Computed values

interstitial carbon near the 4H-SiC(11-20)/SiO2 interface, 4.7 Å into the amorphous SiO2 from interface 1, bonded to 2 O + 1 Si at charge +2, bonded to 1 O + 2 Si at charge -2, Fermi level at the VBM of 4H-SiC, against graphite | DFT-HSE06 (remark: one site in one model; includes a wider rearrangement of the stack; not converged with the cell's size; not checked against measurements) | defect formation energy in charge state +2: 1.58 eV
initially bare TiN(100), then modified (N replaced by O: 8.4 per nm²), recoil ejection of O from the surface, kick along the outward normal to the O atom, which has 5 O-Ti bonds to the surface and lies 0.18 Å below the highest atom, 0.71 nm² cell at 0 K | r2SCAN molecular dynamics (remark: not checked against measurements) | recoil energy threshold: 9.30 eV | minimum recoil energy for ejection over the removal energy at frozen geometry: 1.10